ZrPd2Sb (space group P63/mmc), neutral Pd vacancy, 32-atom cell
functional: DFT-r2SCAN
mean outward shift of the defect site's first shell of neighbours: -0.089 Å
largest shift of a host atom: 0.212 Å

Cd3HgZn2Te6 (space group P3m1), neutral Cd vacancy (site 3 of 3), 36-atom cell
functional: DFT-PBEsol
mean outward shift of the defect site's first shell of neighbours: -0.323 Å
largest shift of a host atom: 0.348 Å

Sc5Si2Te (space group Fmmm, orthorhombic), neutral Si-on-Te antisite, 32 atoms/cell
functional: DFT-r2SCAN
mean outward shift of the defect site's first shell of neighbours: -0.092 Å
largest shift of a host atom: 0.102 Å

Nb2CuC (space group P63/mmc), neutral Cu vacancy, 32-atom cell
functional: DFT-r2SCAN
mean outward shift of the defect site's first shell of neighbours: -0.025 Å
largest shift of a host atom: 0.172 Å

Hf2Ti3Rh (space group R-3m), neutral Hf-on-Ti antisite, 24-atom cell
functional: DFT-r2SCAN
mean outward shift of the defect site's first shell of neighbours: 0.034 Å
largest shift of a host atom: 0.052 Å

Mg3Y3PdCuAl (space group P3, trigonal), neutral Al-on-Mg antisite, 27 atoms/cell
functional: DFT-r2SCAN
mean outward shift of the defect site's first shell of neighbours: -0.052 Å
largest shift of a host atom: 0.137 Å

CaCuO2 (space group Cmmm, orthorhombic), neutral Cu vacancy (10-fold site), 32 atoms/cell
functional: DFT-r2SCAN
mean outward shift of the defect site's first shell of neighbours: 0.900 Å
largest shift of a host atom: 0.900 Å

MgNi4P2 (space group P4_2/mnm, tetragonal), neutral Ni vacancy, 28 atoms/cell
functional: DFT-r2SCAN
mean outward shift of the defect site's first shell of neighbours: -0.018 Å
largest shift of a host atom: 0.069 Å

Pd5Au (space group C2/m), neutral Au-on-Pd antisite (site 3 of 3), 36-atom cell
functional: DFT-r2SCAN
mean outward shift of the defect site's first shell of neighbours: 0.015 Å
largest shift of a host atom: 0.020 Å

V12Ga3Sn (space group Pmmm, orthorhombic), neutral vanadium vacancy (site 4 of 5), 32 atoms/cell
functional: DFT-r2SCAN
mean outward shift of the defect site's first shell of neighbours: 0.038 Å
largest shift of a host atom: 0.150 Å

MnAu9Ag2 (space group P4/mmm, tetragonal), neutral Mn-on-Au antisite (site 3 of 4), 24 atoms/cell
functional: DFT-PBEsol
remark: not the ground state
mean outward shift of the defect site's first shell of neighbours: -0.025 Å
largest shift of a host atom: 0.044 Å

Nb4MoCN4 (space group P3m1, trigonal), neutral Nb-on-Mo antisite, 40 atoms/cell
functional: DFT-r2SCAN
mean outward shift of the defect site's first shell of neighbours: 0.028 Å
largest shift of a host atom: 0.040 Å